First-principles data

At the HISS level, Au<sub>2</sub>CuSn<sub>4</sub> (R-3m) shows a computed band gap of 0.0 eV. Experiment gives La3NbO7 (phase not stated) a band gap of 3.9 eV (powder). According to LDA, La3NbO7 (Pnma) has a computed band gap of 3.0 eV. According to rev-vdW-DF2, AsOF (P2<sub>1</sub>) ((010) biaxial strain, ε<sub>∥</sub> = +1%, ε<sub>⊥</sub> = 0) has a computed band gap of 3.8 eV. At the HSE06 level, tetragonal Sn₂SiPTe₂ (P4̄m2) (on the lattice of Ti2SiPTe2) shows a computed band gap of 0.0 eV.